First-principles data

compound & symmetry & system & theory & remark & result \\
\hline
rhombohedral P₂Sb₂S₃ & R-3m & - & TASK & - & electronic density of states near the Fermi level (within about 0.2 eV) 0.220 states/eV per atom \\
Ni2SnSb & P-6m2 & +1.2% biaxial strain in the (0001) plane & vdW-DF3-opt2 & - & electronic density of states near the Fermi level (within about 0.2 eV) 0.508 states/eV per atom; ⟨v_F⟩ 6.443 10⁵ m/s; strain energy E_s 2.502 meV/atom; ⟨σ_∥⟩ (tension positive) 2.222 GPa \\
trigonal intermetallic BaScMg₂In₂ & P-3m1 & - & LDA & - & electronic density of states near the Fermi level (within about 0.2 eV) 0.672 states/eV per atom \\
trigonal intermetallic SrLaAg₂Ga₂ & P-3m1 & -1.2% uniaxial strain along [11-20] & r2SCAN+D3(BJ)-ATM & - & electronic density of states near the Fermi level (within about 0.2 eV) 0.896 states/eV per atom; strain energy E_s 0.346 meV/atom; uniaxial stress (tension positive) -0.431 GPa \\
tetragonal intermetallic VTaAl₆ & P4/mmm & - & HSE06 & doubtful: the average over energy may be far from the value at the Fermi level itself, and can even change the other way & electronic density of states near the Fermi level (within about 0.2 eV) 0.086 states/eV per atom \\
tetragonal intermetallic Y₄Pt₃Pd & P4/mmm & - & HSE06 & - & electronic density of states near the Fermi level (within about 0.2 eV) 0.477 states/eV per atom; shear modulus (VRH average) 37.29 GPa; aggregate Young's modulus Y (VRH) 100.6 GPa; elastic stiffness constant C11 159.9 GPa; elastic stiffness constant C12 88.11 GPa; elastic stiffness constant C13 88.14 GPa \\
VCu2Al & Fm-3m & - & rSCAN & - & electronic density of states near the Fermi level (within about 0.2 eV) 0.794 states/eV per atom; ⟨v_F⟩ 2.562 10⁵ m/s; near-E_F spin polarization 48.83 %; largest atomic spin magnetic moment 1.945 μB \\
monoclinic intermetallic VAl & P2₁/m & - & LDA & - & electronic density of states near the Fermi level (within about 0.2 eV) 0.723 states/eV per atom; ⟨v_F⟩ 2.608 10⁵ m/s \\